SrCuPuO5 (C2/c) by r²SCAN+U => sizes of spin moments (with spin-orbit coupling, Cu) 0.52 μB, sizes of spin moments (with spin-orbit coupling, Pu) 1.81 μB
hexagonal YMn6Ga2Sn4 (P6/mmm) by DFT (r2SCAN) => field gradient Vzz (Y) -1.13 ×10²¹ V/m², field gradient's asymmetry (Y) 0.00, field gradient Vzz (Mn) -2.72 ×10²¹ V/m², field gradient's asymmetry (Mn) 0.15, quadrupole coupling size (Mn) 21.7 MHz, highest NQR line (Mn) 6.47 MHz
orthorhombic Cs2OsO5 (Fmm2) by r²SCAN+rVV10 => electrons per atom (filled shells, Cs 5p) 5.9, band centre from the valence band top (filled shells, Cs 5p) -6.28 eV, electrons per atom (filled shells, Os 5d) 4.6, band centre from the valence band top (filled shells, Os 5d) -5.51 eV, electrons per atom (filled shells, O 2p) 4.8, band centre from the valence band top (filled shells, O 2p) -2.22 eV
Sc2Pt2InAl3 (Cm) by DFT (r2SCAN) => shear modulus 57.8 GPa, Young's modulus 149 GPa, Poisson ratio 0.29, density 7.77 g/cm³, hydrostatic bulk modulus 119 GPa, universal anisotropy index 0.68
hexagonal TiRhZn6 (P-6m2) by DFT (r2SCAN) => mean Bader charge (Ti) 1.16 e, mean Bader charge (Rh) -0.58 e, mean Bader charge (Zn) -0.10 e
rhombohedral SbAs (antimony arsenide) (R3m) by r²SCAN+rVV10 => mean Bader charge (Sb) 0.44 e, mean Bader charge (As) -0.44 e
Na6WP4 (P63mc) by DFT (r2SCAN) => bulk modulus 32 GPa
monoclinic La4Al13 (C2/m) by DFT (r2SCAN) => interband ε2 (3 eV) 15, interband ε2 (5 eV) 7.1
monoclinic Ca2YNpN4 (P2/m) by r²SCAN shifted to the HSE06 gap => refractive index at 589 nm (at 30° from c) 2.62, refractive index at 589 nm (at 12° from a) 2.90, refractive index at 589 nm (along b) 3.03
orthorhombic CaLa (Pmmn) by DFT (r2SCAN) => plasma frequency 1.47 eV, rms Fermi velocity 2.05 ×10⁵ m/s, resistivity times mean free path 52.2 ×10⁻¹⁶ Ω m², lowest plasma frequency 1.31 eV, highest plasma frequency 1.71 eV, resistivity times mean free path along best axis 41.3 ×10⁻¹⁶ Ω m²
tetragonal CoIrSi (P4/nmm) by DFT (r2SCAN) => field gradient Vzz (Co) 6.46 ×10²¹ V/m², field gradient's asymmetry (Co) 0.00, quadrupole coupling size (Co) 65.6 MHz, highest NQR line (Co) 14.1 MHz, field gradient Vzz (Si) -2.14 ×10²¹ V/m², field gradient's asymmetry (Si) 0.00
GaS (R-3m) by r²SCAN+rVV10 => electron density of states mass 1.6 m_e, effective density of conduction states at 300 K 5.2e+19 per cm³, distance to the next conduction band 0.63 eV, hole mass 0.52 m_e, hole density of states mass 1.1 m_e, effective density of valence states at 300 K 2.8e+19 per cm³